{"compound": "cubic Ca₄B₆O₁₃", "space_group": "I-43m, #217", "method": "HSE", "calculated least direct gap [eV]": 6.83, "density [g/cm³]": 2.93, "energy above competing phases [meV/atom]": 92}
{"compound": "rhombohedral Ba₃SrSnO₆", "space_group": "R-3c, #167", "method": "HSE", "calculated least direct gap [eV]": 4.64, "calculated band gap with spin-orbit coupling [eV]": 4.61}
{"compound": "tetragonal Zn₂SnGeP₄", "space_group": "I-4, #82", "method": "HSE", "calculated least direct gap [eV]": 2.06}
{"compound": "Bi4V2O11", "space_group": "P21/c", "method": "HSE", "calculated least direct gap [eV]": 3.57}
{"compound": "TaI2Cl2", "space_group": "Immm", "method": "HSE", "calculated least direct gap [eV]": 2.01, "calculated band gap with spin-orbit coupling [eV]": 1.93}
{"compound": "rhombohedral Bi₃SbTe₆", "space_group": "R-3m, #166", "method": "HSE", "calculated least direct gap [eV]": 0.71}
{"compound": "monoclinic Cu₂CdGeSe₃S", "space_group": "Cm, #8", "method": "HSE", "calculated least direct gap [eV]": 1.02}
{"compound": "trigonal Y₂ScN₃", "space_group": "P-3m1, #164", "method": "r2SCANh", "calculated least direct gap [eV]": 1.61, "calculated band gap with spin-orbit coupling [eV]": 1.00, "density [g/cm³]": 5.43, "energy above competing phases [meV/atom]": 53}
{"compound": "tetragonal AgMg₂InTe₄", "space_group": "I-42m, #121", "method": "HSE", "calculated least direct gap [eV]": 2.01}
{"compound": "orthorhombic calcium diazide (Ca(N₃)₂)", "space_group": "Fddd, #70", "method": "HSE", "calculated least direct gap [eV]": 4.78, "density [g/cm³]": 2.19, "energy above competing phases [meV/atom]": 136, "measured": "density = 2.2 g/cm³"}
{"compound": "orthorhombic Tm₂GeO₅", "space_group": "Pnma, #62", "method": "HSE", "remark": "4f levels left out", "calculated least direct gap [eV]": 5.74}
{"compound": "tetragonal Rb₂CdSnTe₄", "space_group": "I-42m, #121", "method": "HSE", "calculated least direct gap [eV]": 1.83, "calculated band gap with spin-orbit coupling [eV]": 1.27}
{"compound": "orthorhombic MgCd₂Se₃", "space_group": "Imm2, #44", "method": "HSE", "calculated least direct gap [eV]": 2.11, "density [g/cm³]": 4.80, "energy above competing phases [meV/atom]": 3}
{"compound": "tetragonal MgCdTe₂", "space_group": "P-4m2, #115", "method": "HSE", "calculated least direct gap [eV]": 2.37, "calculated band gap with spin-orbit coupling [eV]": 2.08}
{"compound": "monoclinic cadmium diphosphate (Cd₂P₂O₇)", "space_group": "C2/c, #15", "method": "HSE", "calculated least direct gap [eV]": 5.19, "calculated band gap with spin-orbit coupling [eV]": 4.92}
{"compound": "Ba3Hf2Se7", "space_group": "I4/mmm", "method": "HSE", "calculated least direct gap [eV]": 1.34, "calculated band gap with spin-orbit coupling [eV]": 0.95}
{"compound": "Ag2In2TeS3", "space_group": "C2", "method": "HSE", "calculated least direct gap [eV]": 1.30, "calculated band gap with spin-orbit coupling [eV]": 1.25}
{"compound": "Ag2InBSe4", "space_group": "I-4", "method": "HSE", "calculated least direct gap [eV]": 1.67, "calculated band gap with spin-orbit coupling [eV]": 1.55}
{"compound": "CaTeO4", "space_group": "Pbcn", "method": "HSE", "calculated least direct gap [eV]": 4.44, "calculated band gap with spin-orbit coupling [eV]": 4.45}
{"compound": "theta-aluminum(III) oxide", "method": "HSE", "calculated least direct gap [eV]": 6.88, "measured": "Al2O3 (hR10, R-3c): band gap = 8.7 eV (ceramic, >99% purity)"}
{"compound": "zircon-type samarium orthoarsenate", "method": "HSE", "remark": "4f levels left out", "calculated least direct gap [eV]": 6.09}
{"compound": "rhombohedral Bi₃ScO₆", "space_group": "R-3, #148", "method": "HSEsol", "calculated least direct gap [eV]": 3.56, "calculated band gap with spin-orbit coupling [eV]": 3.18, "density [g/cm³]": 8.15, "energy above competing phases [meV/atom]": 65}
{"compound": "tetradymite (Bi₁₄Te₁₃S₈)", "method": "HSE", "calculated least direct gap [eV]": 0.88, "calculated band gap with spin-orbit coupling [eV]": 0.00}
{"compound": "cubic Mg₃HgO₄", "space_group": "Pm-3m, #221", "method": "HSE", "calculated least direct gap [eV]": 3.50}